With DFT (r2SCAN), we obtain for Si: silicon with 2 C and 1 O added, and 1 Si removed, structure 19d19f an energy from the start of -1.50 eV.